First-principles data

Q: What does mBEEF give for MoPtTi<sub>3</sub> in Cmcm, No. 63 (remark: doubtful: it includes the strain energy of another functional's geometry)?
A: The E<sub>form</sub> is -0.6 eV per atom.

Q: What does GGA-PBEsol give for HfSn2SiO8 in Immm?
A: The E<sub>form</sub> is -2.3 eV per atom.

Task: estimate the vdW-DF2 result for La6SbBiAs4 in C2 (remark: doubtful: it includes the strain energy of another functional's geometry).
Answer: E<sub>form</sub> -1.4 eV per atom

Task: estimate the HSE result for Ba<sub>2</sub>In<sub>4</sub>IrPd in Amm2, No. 38 (remark: doubtful: it includes the strain energy of another functional's geometry).
Answer: E<sub>form</sub> -0.6 eV per atom

Q: What does MS1 give for Hf3Ti5N8 in R-3m (remark: doubtful: it includes the strain energy of another functional's geometry)?
A: The E<sub>form</sub> is -1.7 eV per atom.

Task: estimate the TM result for Se<sub>6</sub>SnTaZr in Cm, No. 8 (remark: doubtful: it includes the strain energy of another functional's geometry).
Answer: E<sub>form</sub> -0.9 eV per atom

Task: estimate the PET-OMat-S (machine-learned potential) result for CoRu3Ni3 in Imm2.
Answer: E<sub>form</sub> 0.1 eV per atom

Q: What does MS-PBEl give for AlKS<sub>2</sub> in C2/c, No. 15 (remark: doubtful: it includes the strain energy of another functional's geometry)?
A: The E<sub>form</sub> is -1.4 eV per atom.